DFT results

Formula & Case & Functional & Remark & ⁶⁷Zn NQCC (C_Q) [MHz] & Asymmetry parameter of the nuclear quadrupole interaction \\
\hline
InGaZnO4 (amorphous, quench rate = 3 K/ps) & Zn atom (bonded to 4 O; 2.68 Å from the defect) at an O vacancy holding one H (charge -1; as H on metal; the missing O was bonded to 3 In; nearest metals In at 1.6 Å, In at 2.1 Å, In at 2.2 Å, Ga at 2.9 Å and Ga at 3.5 Å) & DFT-r2SCAN & such values missed their lab check; a learned potential made the glass; metals trap two of the electrons, and in HSE06 such forms are almost never as stable as charge +1 & -17.9 & 0.31 \\